Calculated properties

With r2SCAN meta-GGA, we obtain for a neutral V_Hf center (site 2 of 2) in Hf3O8Zr [I-42m] (supercell of 48 atoms) a net spin magnetisation per cell of 4 μ_B and a max. atomic spin moment ms of 0.748 μ_B.
With DFT-LDA, we obtain for a neutral Ru vacancy in RuTe2 [Pa-3] (24-atom cell) a net spin magnetisation per cell of 0.001 μ_B and a max. atomic spin moment ms of 0.000 μ_B.